crystal	space group	theory	rigidity modulus [GPa]	Young's modulus of elasticity [GPa]
Mg₆GaGe₂	Immm, #71	r2SCAN	39	94
ScW24Mo7	Fm-3m	r2SCAN	145	374
Ni2TiSi	P63/mmc	r2SCAN	105	267
delafossite silver indium oxide	-	r2SCAN	32	88
Fe₈Al₃	R3̄m, #166	PBEsol	89	230
Y₅CuPb₃	P6₃/mcm, #193	r2SCAN+rVV10	41	101
CaLu₂ZrN₄	Fmm2, #42	r2SCAN	110	268
Cu₂ScO₄	C2/c, #15	r2SCAN	77	203
CeOs3B2	P6/mmm	r2SCAN	133	343
TeSe3O	P1	r2SCAN+rVV10	11	26
GaAlN₂	Pna2₁, #33	r2SCAN	123	307
GaAlAsP	R3m, #160	r2SCAN	50	124